r2SCAN+rVV10 run on unsupported 6-cation-layer (100) slab cleaved from ferroelectric o-Hf0.5Zr0.5O2 (Pca21), clean slab, biaxial strain of +1.5%, polar axis along c, alternating Hf/Zr layers (remark: not checked against measurements; it may have no barrier to the lower form; only metastable) finished: mean cation q_Bader (cation layer 1 from the +P face) = 2.60 e, mean cation q_Bader (cation layer 2 from the +P face) = 2.67 e, mean cation q_Bader (cation layer 3 from the +P face) = 2.67 e, mean cation q_Bader (cation layer 4 from the +P face) = 2.67 e, mean cation q_Bader (cation layer 5 from the +P face) = 2.67 e, mean cation q_Bader (cation layer 6 from the +P face) = 2.60 e
r2SCAN+rVV10 run on free-standing (-101) slab of monoclinic (P21/c) HfO2 with 8 cation layers, uncovered surfaces, 1×2 periodic cell (remark: not checked against measurements) finished: avg. cation Bader charge, cation layer no. 1 from surface, avg. of both faces = 2.58 e, avg. cation Bader charge, cation layer no. 2 from surface, avg. of both faces = 2.65 e, avg. cation Bader charge, cation layer no. 3 from surface, avg. of both faces = 2.65 e, avg. cation Bader charge, cation layer no. 4 from surface, avg. of both faces = 2.65 e
r2SCAN+rVV10 run on free-standing (011) slab of monoclinic (P21/c) ZrO2 with 8 cation layers, biaxial strain ε = +3%, bare surfaces (remark: not checked against measurements) finished: avg. cation Bader charge, cation layer no. 1 from surface, avg. of both faces = 2.60 e, avg. cation Bader charge, cation layer no. 2 from surface, avg. of both faces = 2.67 e, avg. cation Bader charge, cation layer no. 3 from surface, avg. of both faces = 2.67 e, avg. cation Bader charge, cation layer no. 4 from surface, avg. of both faces = 2.68 e
r2SCAN+rVV10 run on a free-standing (100) film of 4 cation layers cut from rutile (P42/mnm) SnO2, bare (remark: not checked against measurements) finished: avg. cation Bader charge, cation layer no. 1 from surface, avg. of both faces = 2.45 e, avg. cation Bader charge, cation layer no. 2 from surface, avg. of both faces = 2.59 e
r2SCAN+rVV10 run on a free-standing (001) film of 6 cation layers cut from θ (C2/m) Al2O3, indexed on a 11.8 × 2.9 × 5.6 Å cell, 2×1 cell, with 2 × (O replaced by 2 F) on each face per 34 Å² cell (remark: not checked against measurements) finished: avg. cation Bader charge, cation layer no. 1 from surface, avg. of both faces = 2.52 e, avg. cation Bader charge, cation layer no. 2 from surface, avg. of both faces = 2.50 e, avg. cation Bader charge, cation layer no. 3 from surface, avg. of both faces = 2.50 e
r2SCAN+rVV10 run on freestanding (001)-oriented film of TiO2 in the α-PbO2 structure (Pbcn, 5 cation layers thick), indices in the a, b, c = 4.5, 5.5, 4.9 Å setting, adsorbate-free (remark: not checked against measurements) finished: avg. cation Bader charge, cation layer no. 1 from surface, avg. of both faces = 2.29 e, avg. cation Bader charge, cation layer no. 2 from surface, avg. of both faces = 2.35 e, avg. cation Bader charge, cation layer no. 3 from surface, avg. of both faces = 2.34 e